According to DFT-PBEsol, Sn$_{5}$C$_{3}$ in Cm has a density of states within about 0.2 eV of the Fermi level of 0.233 states/eV per atom. According to DFT-r2SCAN, PtPdGeSi in Pm (+3% (010) biaxial strain) has a density of states within about 0.2 eV of the Fermi level of 0.253 states/eV per atom. At the DFT-r2SCAN level, BiFeO$_{3}$ in R3c (-1% (10$\bar{1}$0) biaxial strain) shows a net magnetic moment of 0.84 μB/atom. Experiment gives BiFeO3 (perovskite) a saturation moment per atom of 0.01 μB (in a saturating field, 5 K, weak ferromagnetism of canted antiferromagnet, epitaxial film, SQUID magnetometry). According to HSE06@PBE, a 2D sheet of BiSbTe$_{3}$ (biaxial in-plane strain ε = -3%) has a theoretical band gap of 1.26 eV. According to GFN1-xTB (tight binding), In$_{2}$Ga$_{2}$N$_{3}$As in P3m1 (remark: doubtful: it relaxed to a cell whose proportions differ from the given one's by over 8%; without LO-TO splitting) has a highest zone-center phonon frequency of 449 cm-1. According to rSCAN, Ba$_{2}$ZrSnO$_{6}$ in P4/mmm (+1% strain along [100], no Poisson relaxation) has a hole mass (harmonic mean over directions) of 1.399 m_e, an energy relative to the unstrained cell of 1.146 meV/atom and a uniaxial stress, positive in tension of 2.961 GPa. According to PET-OMAD-S (machine-learned potential), PbGeC$_{2}$ in P$\bar{4}$m2 (in the PbSiC$_{2}$ lattice) has a lowest optical phonon at the zone centre (negative if imaginary) of 118.5 cm⁻¹. According to DFT-PBEsol, SnSi$_{5}$ in P3m1 has a shear modulus (Hill average) of 46.14 GPa, a Young's modulus (Hill average) of 115.9 GPa, an elastic constant C11 of 141.7 GPa, an elastic constant C12 of 50.98 GPa, an elastic constant C13 of 40.14 GPa and an elastic constant C33 of 166.1 GPa. At the DFT (LDA) level, NbO$_{2}$ in I4$_{1}$/amd shows a density of states within about 0.2 eV of the Fermi level of 0.237 states/eV per atom and an energy relative to the rutile structure of -2.83 meV/atom. At the revPBE level, CsH$_{2}$SbO$_{4}$ in P2$_{1}$ (-1.5% (001) biaxial strain) (remark: doubtful) shows a hole mass (harmonic mean over directions) of 8.751 m_e. According to DFT-PBEsol, FeCoNi in P3m1 has a density of states within about 0.2 eV of the Fermi level of 1.203 states/eV per atom, a mean Fermi velocity of 2.477 10⁵ m/s, a spin polarisation near the Fermi level of -72.58 % and a largest spin moment on one atom of 2.536 μB. According to DFT-PBE, FeSb$_{3}$ in Im$\bar{3}$ ([111] axis strained uniaxially by -2.4%) has a density of states within about 0.4 eV of the Fermi level of 0.733 states/eV per atom, a spin polarisation near the Fermi level of -67.10 %, a largest spin moment on one atom of 1.003 μB, an energy relative to the unstrained cell of 4.004 meV/atom and a uniaxial stress, positive in tension of -2.159 GPa.